Within r2SCAN+rVV10, a Cl atom (bonded to Ti of the surface; one of 3 alike) of reacted GaCl3 (split into Ga (on Si) and 3 × Cl (on Ti)) on TiSi2(001) (Strukturbericht C54, clean surface) (adsorbed at a surface density of 0.64 × 10¹⁴ per cm²) (remark: the thin slab distorts; the surface is metastable, as it has a lower form; other products may be lower) is found to have an adsorbate–substrate bond distance d(Cl–Ti) of 2.32 Å and a height h above the top non-H atom of the adsorbate-free slab of 2.4 Å.

A Cl atom (in Cl3Ti; bonded to Ti) of the adsorbed product of the step TiCl4 → TiCl3* + Cl* on clean β-Ga2O3(010) surface (adsorbed at a surface density of 0.73 × 10¹⁴ per cm²) was studied in r2SCAN+rVV10 (remark: the surface is metastable, as it has a lower form; the product may have lower forms), where its d(Cl–Ti) equals 2.18 Å and its height h above the top non-H atom of the adsorbate-free slab equals 3.2 Å.

A Cl atom (bonded to Ti, and to Ge of the surface) of intact adsorbed TiCl4 on clean (100) surface of germanium with p(2×2) ordering of buckled dimers (adsorbed at a surface density of 0.78 × 10¹⁴ per cm²) was studied in r2SCAN+rVV10, where its d(Cl–Ti) equals 2.42 Å, its adsorbate–substrate bond distance d(Cl–Ge) equals 2.44 Å and its height h above the top non-H atom of the adsorbate-free slab equals 1.6 Å.